First-principles data

Task: estimate the r2SCAN + a Boltzmann size-effect model result for LuOs2 [P63/mmc] ((10-10) top surface, current along [-12-10], single crystal with fully diffuse surfaces) (remark: not checked against measurements; its bulk resistivity comes from a calculation that missed its lab check; the mean free path is too short for Boltzmann transport to be reliable).
Answer: thin-film resistivity at 295 K and 5 nm thickness 132 μΩ-cm, thin-film resistivity at 295 K and 10 nm thickness 124 μΩ-cm and thin-film resistivity at 295 K and 20 nm thickness 120 μΩ-cm

Task: estimate the r2SCAN+SOC + Boltzmann transport result for hexagonal WC [P-6m2] (remark: the same calculation in r2SCAN missed its lab check).
Answer: electron-phonon resistivity at 373 K along [100] 22.7 μΩ-cm, ρph along the c axis at 373 K 20.7 μΩ-cm and direction-averaged phonon-limited resistivity at 373 K 22.0 μΩ-cm

Task: estimate the r2SCAN on r2SCAN+rVV10 geometries result for a Cl atom (in AlClH2N; bonded to Al; accepting 2 H bonds from N) of the adsorbed product of the step N-AlMeCl* + NH3 → N-AlCl(NH2)* + CH4 (earlier: AlMe2Cl monomer binds at N-H and loses Me as CH4) on AlN(10-10) slab with each top Al terminated by a single NH2 and each top N by a single H (adsorption density 1.08 nm⁻²) (remark: the product may have lower forms).
Answer: Bader charge on Cl in the ground state -0.83 e, Cl Bader charge (core-hole state, incl. hole charge) -0.02 e and ΔN_Bader of the adsorbate (core-hole state minus ground state, overestimates charge transfer) 0.17

Task: estimate the r2SCAN+rVV10 result for a slab model of the monoclinic ZrO2 (001) surface (P21/c, free-standing, 2 cation layers) (after in-plane lattice relaxation, areas referred to the as-cut slab, bare surfaces) (remark: not checked against measurements; the film left that phase as it relaxed, and what it became depends on the search).
Answer: average cation Bader charge in cation layer 1 from the surface (averaged over both surfaces) 2.61 e